bare (100) face of TiN, Cl atom (bonded to Hf, and to Ti of the surface; one of 2 alike) of intact adsorbed HfCp2Cl2, adsorbed at a surface density of 0.86 × 10¹⁴ per cm² / PBEsol ΔSCF on r²SCAN+rVV10 geometries (remark: its lab check passed, but had no case like this) / BE(Cl 2p3/2) relative to the Fermi edge with single-line experimental calibration 199.47 eV
Ge(100)-(2×1)-H with singly H-terminated dimer atoms, reaction Ge-H* + SiH(NMe2)3 → Ge-SiH(NMe2)2* + HNMe2 (ligand exchange on a hydrogen-ended surface), 1.28 nm² surface cell / RPBE//r²SCAN+rVV10 (remark: not checked against measurements; includes a rearrangement after desorption) / product desorption energy -0.69 eV
amorphous In-Ga-O with In:Ga = 1:5, O atom (bonded to 1 In and 2 Ga at 1.84 to 2.23 Å), defect-free, melt-quenched sample 8 / HSE06 on r²SCAN geometries (remark: such values missed their lab check; a learned potential made the glass) / ¹⁷O quadrupole coupling constant (C_Q) 6.56 MHz
interstitial H near the interface of SiO2 on Si0.75Ge0.25(110) strained to Si, 0.4 Å into the amorphous SiO2 from interface 1, bonded to 1 Si at charge +1, bonded to 1 Si at charge -1 / HSE06 hybrid DFT (remark: one site in one model) / total spin moment in charge state 0 1 Bohr magnetons / minimum bond length at the H atom (H–Si bond), charge state 0 1.515 angstrom / partial charge of the hydrogen atom from intrinsic atomic orbitals, charge state 0 -0.09 e / largest local magnetic moment by Hirshfeld analysis, on Si, charge state 0 0.33 Bohr magnetons
MoP [P-6m2], free-standing 0.84 nm thick (10-10) film, 6 atomic layers, unlike faces with the top one P-terminated, with 9.7 O atoms/nm² adsorbed in an ordered layer on the top face, 300 K, current along [1-210] / PBEsol + non-self-consistent spin-orbit coupling on rescaled r²SCAN geometries (remark: not checked against measurements) / ballistic Landauer conductance per width 5.84 G₀/nm / ballistic Landauer conductance per cross-sectional area G/A 0.542 ×10¹⁵ S/m² / bulk-normalized ballistic conductance per area 0.864 / fraction of bulk conductivity at the same constant scattering time 0.581 / G_bal/G_bal,clean along the same crystal direction 0.740
rocksalt MgO, Nb substitutional on Mg (Nb_Mg), charge 0, spin 3/2, about Oh symmetry, nucleus: Nb with 6 O at 2.21 Å, part of the defect and with the most spin / DD-PBE0 on HSE06 geometries (remark: transition-metal guests' couplings missed their lab check; much of the isotropic part may be the PAW potential's error; the PAW potential put a test molecule's isotropic part far off; the orbital term is left out, and may be large) / A_iso(⁹³Nb) -275 MHz
reaction Ru(cyclo[C(CH(CH3)2)CHCHC(CH2)CHCH])* → Ru* + cyclo[C(CH(CH3)2)CHCHC(CH2)CHCH]* on Ru(0001) / harmonic transition-state theory on rev-vdW-DF2 (remark: this method missed its lab check on barriers; an adsorbate's ring lies on the surface, and has nearly left its metal) / log10 of the forward rate constant in s⁻¹ at 200 °C 9.4 / log10 of the forward rate constant in s⁻¹ at 300 °C 10.0 / log10 of the forward rate constant in s⁻¹ at 400 °C 10.4
alpha-Al2O3, Tc substitutional on Al (Tc_Al), charge -1, spin 1/2, about C3 symmetry, nucleus: O with 4 Al at 1.83 to 2.01 Å, 4.4 Å from the atom with the most spin, mean of 3 alike / HSE06 hybrid DFT / smallest-magnitude principal value of the ¹⁷O hyperfine tensor -1.17 MHz / oxygen-17 hyperfine interaction tensor eigenvalue with the middle absolute value -1.18 MHz / ¹⁷O principal hyperfine coupling constant (largest in magnitude) -2.00 MHz / core correction A1c to the ¹⁷O Fermi-contact hyperfine coupling 0.10 MHz
a shorted capacitor of polar (Pca21) Hf0.5Zr0.5O2 (001) between Ti-ended TiN(111) electrodes, 8 cation planes thick, ordered alloy, rock-salt TiN strained to fit the film, abrupt single-domain model, polarization counted from cubic fluorite, with Hf in place of all the outermost cations at its top interface, polarized toward the top interface / TASK on r²SCAN+rVV10 geometries (remark: not checked against measurements; the reference film became distorted at an interface) / electron barrier shift ΔΦe at the upper interface (nonstoichiometric minus stoichiometric) 0.69 eV
aqueous reaction of the OH⁻ ion with B(OH)2-OSi(OH)3 (a model cluster for borosilicate glass) that breaks the B–O bond, 1 extra explicit H2O, 1 M etchant, associative mechanism / LC-ωPBE-D3(BJ)/SMD//B3LYP-D4 (remark: this method missed its lab check; with so few waters the separated reactants lie too high, so the etchant seems too reactive) / complexation free energy at 25 °C (reactant complex minus separated reactants) -40.3 kJ/mol / ΔG(separated reactants → TS1) for B-O formation with 2 H transfers at 25 °C -10.5 kJ/mol / free energy ΔG of the reaction intermediate referenced to infinitely separated reactants (adduct, 25 °C) -51.8 kJ/mol / ΔG of TS2 vs. separated reactants (B–O cleavage, 25 °C) 2.1 kJ/mol / ΔG of the product complex vs. separated reactants (25 °C) -48.0 kJ/mol
MoO(OH)Cl2_ads + H_ads → MoOCl2_ads + H2O_ads on mixed Mo/Si-terminated tetragonal MoSi2(110) / rev-vdW-DF2 (remark: this method missed its lab check; the saddle is only one stage's, and another may be higher; DFT didn't follow the whole path) / reaction barrier referenced to the separately adsorbed reactants 1.39 eV
non-crystalline In–Ga–Zn oxide with [In]:[Ga]:[Zn] = 1:3:6, mean spectrum of 8 random O atoms, undefected host, quenched structure no. 6, broadening width 1 eV, energies corrected to reproduce the experimental peak in ZnO / r²SCAN with a full core hole (remark: such values missed their lab check; a learned potential made the glass) / photon energy at which the O K-edge absorption cross section first reaches 0.25 Mb 532.30 eV / O K-edge absorption centroid position in the 528–548 eV window 538.57 eV / energy position E_max of the only O K-edge XAS maximum 534.8 eV
amorphous In-Ga-O with In:Ga = 1:2, Ga atom (neighbours O at 1.86, 1.91, 2.10 and 2.22 Å; H at 1.55 Å; nearest metal Ga at 2.90 Å; 1.55 Å from the defect) at an O vacancy holding two H (charge +2; as one H on metal and a hydroxyl; the missing O was bonded to 2 In and 1 Ga; nearest metals Ga at 1.9 Å, In at 2.7 Å, Ga at 3.0 Å, Ga at 3.2 Å and In at 3.4 Å) / r2SCAN meta-GGA (remark: such values missed their lab check; a learned potential made the glass) / ⁷¹Ga quadrupolar coupling constant C_Q -37.4 MHz / asymmetry parameter η of the electric field gradient tensor 0.54
ZrN [No. 225], B interstitial (B_i), ground-state configuration, B kicks out N and occupies its site, 1 N neighbours, host N off lattice sites / r2SCAN meta-GGA / lowest of the three local vibrational mode energies of B (host atoms fixed) 72 meV / energy quantum of the second-highest of the three localised boron vibrations with the host held fixed 72 meV / ħω_max of the three B modes (fixed host) 109 meV
shorted capacitor of polar (Pca21) Hf0.5Zr0.5O2 (001) on Ti-ended TiN(111) and under Al(111), 8 cation planes thick, ordered alloy, rock-salt TiN and fcc Al strained to fit the film, abrupt single-domain model, polarization counted from cubic fluorite, polarized away from the top interface / TASK on r²SCAN+rVV10 geometries (remark: the same calculation in HSE06 missed its lab check; the top electrode is strained by up to 6.9%; an electrode reconstructed; the film became distorted at an interface) / electron barrier height for polarization directed away from the interface 1.54 eV / Schottky barrier for electrons ΦBn (P toward the contact) 0.51 eV / hole injection barrier at the electrode from which the polarization points away 3.74 eV / hole injection barrier at the electrode to which the polarization points 4.77 eV
amorphous ZrF4, reaction Zr(OCH3)* + F* + Si(CH3)3(OCH3)(g) → Zr(OCH3)2* + SiF(CH3)3(g) at a top Zr atom (originally bonded to 6 F), 1.39 nm² surface cell / ωB97M-V//r²SCAN+rVV10 (remark: not checked against measurements; one site of one small amorphous model) / reaction energy of the ligand's uptake -0.29 eV
reaction Ti(N(CH3)2)2Cl2* → Ti(N(CH3)2)2Cl* + Cl* on Al-terminated γ-TiAl(110) precovered with 3.7 N(CH3)2 per nm², surface cell area 1.37 nm² / harmonic transition-state theory on rev-vdW-DF2 (remark: this method missed its lab check on clean surfaces' barriers; the program warned about an electronic state; the layer rearranges into a higher form than its reference, and a lower one may exist; may be too fast, as any rise to the separated fragments isn't counted) / log10 of the forward rate constant in s⁻¹ at 200 °C -6.3 / log10 of the forward rate constant in s⁻¹ at 300 °C -3.7 / log10 of the forward rate constant in s⁻¹ at 400 °C -1.9 / log10 of the reactive uptake coefficient at 300 °C, excluding site blocking by the layer -16.8
aqueous conversion of [Ge(C2H2O3)(OH)4]²⁻ (octahedral, singlet, ligand bound by 1 alcohol O and 1 carboxyl O) to [Ge(C2H2O3)(OH)4]²⁻ (trigonal bipyramidal, singlet, ligand bound by 1 alcohol O), ligand, in any protonation state: glycolate / LC-ωPBE-D3(BJ)/SMD//B3LYP-D4 with no outer waters (remark: not checked against measurements) / ΔG⦵ at 25 °C 12.1 kJ/mol
cubic La2O3 [Ia-3], S on O's site / r²SCAN with HSE06 band edges (remark: a further charge may be stable) / maximum stable charge state 6 e / minimum stable charge q_min -1 e
reconstructed clean monoclinic HfO2(001) in which each replaced O then gave way to 2 Cl, at 5.7 per nm², recoil ejection of HfCl from the surface, collective outward-normal kick to HfCl, 2 Hf-O and 3 Hf-Cl surface bonds, Hf 2.26 Å below the highest atom, 1.06 nm² cell, 0 K / HSE06 on r²SCAN geometries (remark: not checked against measurements) / E_removal (neutral HfCl to infinite separation, unrelaxed) 17.64 eV
InMe3 adsorbed on hydroxylated tetragonal SrTiO3(001), SrO-ended, with 3.3 OH that bridge two Sr and 3.3 lattice OH per nm², adsorbed without dissociation, 0.83/nm² / ωB97M-V//r²SCAN+rVV10 (remark: not checked against measurements; the real surface's reconstruction is left out; the surface is metastable, as it has a lower form; a bond of the surface opens) / E_ads (negative for stable adsorption) -1.72 eV
interstitial oxygen near the SiO2-on-Si0.5Ge0.5(001) interface, Si0.5Ge0.5 strained to Si, 0.8 Å inside the Si0.5Ge0.5 from interface no. 2, bonded to 2 Si for the 0 charge state, to 2 Si for the -2 charge state / TASK (remark: one site in one model; the defect moves or rebonds away from this site; not converged with the cell's size; its depth differs with its charge; the same calculation in HSE06 missed its lab check) / spacing of the (q/q−1) and (q+1/q) charge transition levels, U_eff = ε(q/q−1) − ε(q+1/q), at q = -1 -2.39 eV
amorphous Ga2O3, Ga atom (bonded to 4 O; to 5 O without the defect; 2.19 Å from the defect) at an O vacancy holding two H (charge 0; as two H on metals; the missing O was bonded to 3 Ga; nearest metals Ga at 1.9 Å, Ga at 2.2 Å, Ga at 2.6 Å, Ga at 2.7 Å and Ga at 2.9 Å) / r2SCAN meta-GGA (remark: such values missed their lab check; a learned potential made the glass) / ⁷¹Ga quadrupolar coupling constant C_Q 28.3 MHz / asymmetry parameter η of the electric field gradient tensor 0.13
interstitial O2 molecule in amorphous In-Ga-Zn oxide (In:Ga:Zn = 2:1:2), at a void-edge site hosting molecular O2 (S = 1) at q = 0, neither O coordinated to a metal / HISS (remark: a learned potential made the glass; not checked against measurements, and a related check on crystals missed; one site in one model; includes a lasting rearrangement of the glass) / charge-state transition level (2−/0) under the CBM 1.26 eV / charge-state transition level (−/0) under the CBM 0.87 eV